{"compound": "the gas-phase protolysis WH(NH2)Cp2 + NH3 → W(NH2)2Cp2 + H2", "method": "ωB97X-D3(BJ)", "activation entropy at 298 K and 1 bar (from separated reactants, singlet path) [J/(mol K)]": -147.7, "zero-point contribution to the activation enthalpy (from separated reactants, singlet path) [kJ/mol]": -7.3}
{"compound": "the gas-phase protolysis RuF5 + CH3CH(CH3)OH → Ru(CH3CH(CH3)O)F4 + HF", "method": "ωB97X-D3(BJ)", "activation entropy at 298 K and 1 bar (from separated reactants, quartet path) [J/(mol K)]": -178.4, "zero-point contribution to the activation enthalpy (from separated reactants, quartet path) [kJ/mol]": -2.0}
{"compound": "gas-phase reaction SiF3(NHMe) → SiHF3 + HN=CH2", "method": "PBE0-D3(BJ)", "remark": "not checked against measurements", "activation entropy at 298 K and 1 bar (one step) [J/(mol K)]": -10}
{"compound": "the gas-phase protolysis MoHCp(CO)3 + N2H4 → MoH(NH2NH)(CO)3 + CpH", "method": "ωB97X-D3(BJ)", "activation entropy at 298 K and 1 bar (from separated reactants, singlet path) [J/(mol K)]": -176.5, "zero-point contribution to the activation enthalpy (from separated reactants, singlet path) [kJ/mol]": -9.4}